HSE06 hybrid DFT run on MgHgZnCdTe4 (Cm, monoclinic), -1% (010) biaxial strain finished: longest Cd–neighbour distance in the first coordination sphere = 2.825 Å, perpendicular strain ε⊥ along the (010) normal = 0.949 %